Simulation summary

Compound & Symmetry & Method & Result \\
\hline
Ca3Sr3Zn4 & Amm2, #38 & r²SCAN & daylight transmittance of a 10 nm film 51 %; width of the photon-energy range with hyperbolic dispersion 0.00 eV; average imaginary part of the interband relative permittivity (800–2500 nm) 37 \\
BaBe2(PO4)2 & P-3m1 & r²SCAN & n(Ba 5p) per atom summed over filled states 5.9; barycentre of the filled part of the Ba 5p band referenced to the valence band edge Ev -10.54 eV; n(P 3p) per atom summed over filled states 1.1; barycentre of the filled part of the P 3p band referenced to the valence band edge Ev -5.25 eV; n(O 2p) per atom summed over filled states 5.1; barycentre of the filled part of the O 2p band referenced to the valence band edge Ev -2.84 eV \\
AgCaF6 & P-1, #2 & r²SCAN & average volume per atom 13.8 Å^3/atom \\
Rh3Zn4 & R-3, #148 & r²SCAN & average volume per atom 13.3 Å^3/atom \\